Within PET-OMAD-S (machine-learned potential), orthorhombic HfWB$_2$ [Amm2] is found to have a G$_{VRH}$ of 181.3 GPa, an aggregate Young's modulus Y (VRH) of 437.7 GPa, a VRH Poisson's ratio of 0.207, an aggregate compressional wave velocity V$_P$ of 5.890 km/s, a speed of sound (shear waves, polycrystal) of 3.580 km/s and an elastic Debye temperature θ$_D$ of 525.3 K. Zn5Ag3Al4 [Cm] was studied in SevenNet-l3i5 (machine-learned potential), where its G$_{VRH}$ equals 14.13 GPa, its aggregate Young's modulus Y (VRH) equals 39.84 GPa, its highest zone-center phonon frequency of the computed cell equals 251.4 cm-1, its VRH Poisson's ratio equals 0.410, its aggregate compressional wave velocity V$_P$ equals 3.805 km/s and its speed of sound (shear waves, polycrystal) equals 1.488 km/s. monoclinic Mg$_2$Ge$_2$PBiAs$_2$ [C2] was studied in MACE-MPA-0+D3(BJ) (machine-learned potential), where its G$_{VRH}$ equals 13.14 GPa, its aggregate Young's modulus Y (VRH) equals 36.45 GPa, its highest zone-center phonon frequency of the computed cell equals 357.0 cm-1, its VRH Poisson's ratio equals 0.387, its aggregate compressional wave velocity V$_P$ equals 3.874 km/s and its speed of sound (shear waves, polycrystal) equals 1.664 km/s. Within DFT (PBEsol), rhombohedral BaSbH [R3m] is found to have a G$_{VRH}$ of 14.00 GPa, an aggregate Young's modulus Y (VRH) of 35.79 GPa, a c$_{11}$ of 49.79 GPa, a c$_{12}$ of 15.54 GPa and a c$_{13}$ of 19.81 GPa. monoclinic MgZn$_2$Cl$_6$ [C2/m] was studied in PET-OMat-S+D3(BJ) (machine-learned potential), where its G$_{VRH}$ equals 13.59 GPa, its aggregate Young's modulus Y (VRH) equals 34.75 GPa and its VRH Poisson's ratio equals 0.279. Within SevenNet-l3i5 (machine-learned potential), orthorhombic Ba$_3$SrAsBiO [Imm2] is found to have a G$_{VRH}$ of 10.61 GPa, an aggregate Young's modulus Y (VRH) of 27.77 GPa, a highest zone-center phonon frequency of the computed cell of 245.4 cm-1, a mixing enthalpy with respect to I4mm Sr$_4$AsBiO and I4mm Ba$_4$AsBiO of -7.470 meV/atom, a VRH Poisson's ratio of 0.309 and an aggregate compressional wave velocity V$_P$ of 2.671 km/s. Within PBEsol+D3, Te2As2Se [R-3m] is found to have a G$_{VRH}$ of 33.45 GPa, an aggregate Young's modulus Y (VRH) of 83.26 GPa, a c$_{11}$ of 114.4 GPa, a c$_{12}$ of 26.06 GPa, a c$_{13}$ of 38.01 GPa and a c$_{33}$ of 66.68 GPa. Within DFT (r2SCAN), monoclinic Ba$_2$WO$_5$ [C2/c] is found to have a G$_{VRH}$ of 40.02 GPa, an aggregate Young's modulus Y (VRH) of 105.0 GPa, a highest zone-center phonon frequency of the computed cell of 837.5 cm-1, a VRH Poisson's ratio of 0.312, an aggregate compressional wave velocity V$_P$ of 4.634 km/s and a speed of sound (shear waves, polycrystal) of 2.424 km/s. Ba2SrMg2Bi4 [C2/m] was studied in PET-OMAD-S (machine-learned potential), where its G$_{VRH}$ equals 17.29 GPa, its aggregate Young's modulus Y (VRH) equals 42.81 GPa, its VRH Poisson's ratio equals 0.238, its aggregate compressional wave velocity V$_P$ equals 2.743 km/s, its speed of sound (shear waves, polycrystal) equals 1.609 km/s and its elastic Debye temperature θ$_D$ equals 163.2 K. HfRh2Cu [Fm-3m] was studied in SevenNet-l3i5 (machine-learned potential), where its G$_{VRH}$ equals 40.27 GPa, its aggregate Young's modulus Y (VRH) equals 112.3 GPa, its c$_{11}$ equals 196.6 GPa, its c$_{12}$ equals 168.3 GPa, its c$_{44}$ equals 78.57 GPa and its VRH Poisson's ratio equals 0.395. Within DFT (PBEsol), tetragonal K$_2$CaCdSb$_2$ [P$\bar{4}$m2] is found to have a G$_{VRH}$ of 13.26 GPa, an aggregate Young's modulus Y (VRH) of 33.47 GPa, a c$_{11}$ of 48.62 GPa, a c$_{12}$ of 10.69 GPa and a c$_{13}$ of 14.13 GPa. cubic LiMgPtBi [F$\bar{4}$3m] was studied in PET-MAD-S 1.6 (machine-learned potential), where its G$_{VRH}$ equals 17.79 GPa, its aggregate Young's modulus Y (VRH) equals 49.25 GPa, its c$_{11}$ equals 79.85 GPa, its c$_{12}$ equals 66.60 GPa, its c$_{44}$ equals 33.57 GPa and its VRH Poisson's ratio equals 0.384.